First-principles data

| crystal | space group | method | remark | result |
|---|---|---|---|---|
| Ti3Ni20P6 | R3m | r2SCAN meta-GGA | the magnetic order is undecided | highest magnetic moment on any atom 0.48 μB; μ0M 0.09 T; Fermi-level spin polarization magnitude 9 % |
| ZnCoS2 | P-4m2 | r2SCAN+rVV10 | - | highest magnetic moment on any atom 2.24 μB; μ0M 0.00 T; energy of the lowest non-ferromagnetic order relative to the ferromagnetic state -139 meV per magnetic atom |
| IrPdPt | P4/nmm | r2SCAN+rVV10 | the magnetic order is undecided | highest magnetic moment on any atom 0.35 μB; μ0M 0.11 T; Fermi-level spin polarization magnitude 24 %; energy of the lowest non-ferromagnetic order relative to the ferromagnetic state 0.0 meV per magnetic atom |
| Li2FeRhO4 | P2/m | r2SCAN+U | - | highest magnetic moment on any atom 3.99 μB; μ0M 0.00 T; energy of the lowest non-ferromagnetic order relative to the ferromagnetic state -3 meV per magnetic atom |